Simulation summary

monoclinic InAsTe3(001) surface in P2_1/m, #11 / the study of adsorption in HSE06+D4 (starting from r2SCAN+rVV10's structures) / CO adsorption energy (HSE06+D4): -0.12 eV
V2FeGe in P42/mmc, (112) surface / DFT (r2SCAN) / specific surface energy: 2.36 J/m^2